Simulation summary

* H loss from cyclo[C(CH2CH3)(O)CCHCHCHCH]* to the surface, giving cyclo[C(CH2CH3)(O)CCCHCHCH]* + H*, on Mo(321): harmonic transition-state theory on RPBE//rev-vdW-DF2 log10 of the forward rate constant in s⁻¹ (200 °C) 6.9, log10 of the forward rate constant in s⁻¹ (300 °C) 8.1, log10 of the forward rate constant in s⁻¹ (400 °C) 8.9, log10 of the backward rate constant in s⁻¹ (300 °C, per site at unit coverages) -0.4
* the reaction Al(acac)* → Al* + acac* on Ru(10-15), acac: acetylacetonate: harmonic transition-state theory on rev-vdW-DF2 (remark: this method missed its lab check on barriers; the barrier may be too low, as DFT didn't follow the whole path) log10 of the forward rate constant in s⁻¹ (200 °C) 0.9, log10 of the forward rate constant in s⁻¹ (300 °C) 3.0, log10 of the forward rate constant in s⁻¹ (400 °C) 4.5, log10 of the backward rate constant in s⁻¹ (300 °C, per site at unit coverages) 6.2